Calculated properties

Crystal & Case & Theory & Remark & Co 2p3/2 BE (vs. E$_{F}$, one-point calibration to experiment) [eV] \\
\hline
bare Co(0001) slab & surface Co atom (bonded to 9 Co, and to Cl and Ti of the adsorbate; 0.2 Å above the adsorbate-free surface's top heavy atom) beside the adsorbed product of the step TiCl4 → TiCl3* + Cl*, 1.19 nm⁻² coverage & PBEsol ΔSCF on r²SCAN+rVV10 geometries & its lab check passed, but had no case like this; its calibration, in a metal, may not carry over; the product may have lower forms; about the mean of a spin-split line & 778.16 \\